Computed values

* InP (F-43m) with Be on 3.12% of the In sites (6.1×10²⁰ cm⁻³), periodic array of neutral dopants, at the undoped r2SCAN+rVV10 lattice, no spin-orbit coupling: HSE06 on r²SCAN geometries (remark: not checked against measurements) energy shift of the top of the valence band on doping, with the cores of the host atoms lined up 0.058 eV, Bloch character retained by the valence band edge 98 %, projection of the VBM state onto Be 0.3 %, CBM shift upon doping, with host-core alignment 0.047 eV, unfolded weight at the conduction band edge Ec 100 %, percentage contribution of beryllium to the conduction band minimum (CBM) 0.7 %
* HCHO* → HCO* + H* on Ni/Si-terminated NiSi(111): RPBE//rev-vdW-DF2 (remark: not checked against measurements) energy change of the surface reaction, each species adsorbed on its own -0.02 eV
* H-transfer step from adsorbed CHCHC(O)CHCCHC to the Ru(0001) surface, CHCHC(O)CHCCHC* → CCHC(O)CHCCHC* + H*: r²SCAN+rVV10//rev-vdW-DF2 (remark: the same calculation in rev-vdW-DF2 missed its lab check) reaction barrier measured from the adsorbed reactant 0.26 eV
* 4H-SiC (P63mc), Cr_{Si}, on the 2b site with 4 C neighbours at a mean 1.89 Å: DD-RSH-CAM shortest Cr–C separation, defect charge 0 1.94 Å, off-center displacement of Cr (charge state 0) 0.01 Å, shortest Cr–C separation, defect charge -1 2.01 Å, off-center displacement of Cr (charge state -1) 0.04 Å, shortest Cr–C separation, defect charge -2 2.04 Å, off-center displacement of Cr (charge state -2) 0.03 Å
* the gas-phase dissociative electron attachment e⁻ + C2F3I → CF2CI⁻ + F, parent molecule: trifluoroiodoethylene: B2GP-PLYP-D3(BJ)//ωB97X-D3(BJ) (remark: not checked against measurements) minimum energy thermochemically required for the reaction at 0 K 2.27 eV
* dissociative ionization of gas-phase PtOF by electron impact to give PtF⁺ + O + 2e⁻: ωB97M-V//ωB97X-D3(BJ) (remark: not checked against measurements; a ground state's spin is unsure) minimum energy thermochemically required for the reaction at 0 K 13.96 eV
* HfO2:(La,Nb) in the polar Pca2₁ phase, on 6.25% and 6.25% of cation sites respectively, (001) film at +2% biaxial strain, one quasi-random Hf28La2Nb2O64 cell, single domain, axis 1 the long one and 3 along the polarization as counted from fluorite: PBEsol (remark: not checked against measurements) effective piezoelectric coefficient d33,f of a clamped film along the film normal -7.04 pm/V
* beta-Si3N4 (P63/m), P on N's site, on the N site with 3 Si neighbours at a mean 1.73 Å, net spin 0 μB at charge +2 and 1 μB at charge +1: HSE06 (remark: one charge is never the lowest (negative U); such values missed their lab check) lattice relaxation energy in charge state +2, starting from the relaxed structure of charge state +1 1.66 eV, HR factor, q = +2, starting at the q = +1 geometry 25, effective phonon energy ħΩ in charge state +2, along the +2/+1 configuration coordinate 63 meV, lattice relaxation energy in charge state +1, starting from the relaxed structure of charge state +2 2.02 eV, HR factor, q = +1, starting at the q = +2 geometry 66, effective phonon energy ħΩ in charge state +1, along the +2/+1 configuration coordinate 28 meV
* gaseous Sb(OMe), name: methoxoantimony: ωB97M-V//ωB97X-D3(BJ) Sb 5p character of the orbital vacated on vertical ionization 84 %, O 2p character of the orbital vacated on vertical ionization 13 %, r_rms of the orbital vacated on vertical ionisation 1.8 Å
* tetragonal GeO2, N_{O}, charge -1, no free-carrier scattering, 1e20 defects/cm³, averaged over directions: PBEsol (partly with r²SCAN force constants) + T-matrix and Boltzmann transport (remark: the same calculation in r2SCAN missed its lab check on dopants that give free carriers; the defect's scattering is probably a little low) κL (300 K, defect IFC perturbation only) 42.9 W/m·K
* the gas-phase reaction SiI3CH2CHCH2 → CH2CHCH2I + SiI2: ωB97M-V//PBE0-D3(BJ) (remark: not checked against measurements) ΔrH(298 K) 261.2 kJ mol⁻¹
* fluorinated monoclinic ZrO2(-111), with 18.0 F per nm², reaction Zr(OCH3)* + F* + CH3OH(g) → Zr(OCH3)2* + HF(g) at a top Zr atom (originally bonded to already come out onto the surface, 6.4 Å from its site, and has 6 F), in a rebuilt form of the surface, 1.33 nm² cell: HSE06-D3(BJ)//r²SCAN+rVV10 (remark: not checked against measurements; includes a rearrangement of the surface; the surface has many rebuilt forms, and lower ones may exist; the surface is metastable, as it has a lower form) reaction energy for uptake of the ligand -0.05 eV